First-principles data

| Formula | Symmetry | System | Functional | DFT-RPBE adsorption energy E_ad of molecularly adsorbed CO [eV] |
|---|---|---|---|---|
| MgIrGa | Pnma | (101) surface | RPBE | -1.93 |
| cubic SnNi₄Lu | F-43m, cubic | (100)-oriented surface | RPBE | -1.56 |
| cubic InNi₄Tm | F-43m, cubic | (100)-oriented surface | RPBE | -1.64 |